With r²SCAN, we obtain for NiAl (Pm-3m) (in shear on (001) along [100], other stresses relaxed) (remark: past the first instability in r2SCAN) a length of the most stretched Ni–Ni bond at 19.2% shear strain of 3.087 Å, a length of the most stretched Ni–Ni bond at 21% shear strain of 3.200 Å, a length of the most stretched Ni–Ni bond at 22.3% shear strain of 3.284 Å, a length of the most stretched Ni–Ni bond at 24.5% shear strain of 3.420 Å and a length of the most stretched Ni–Ni bond at 28% shear strain of 3.577 Å.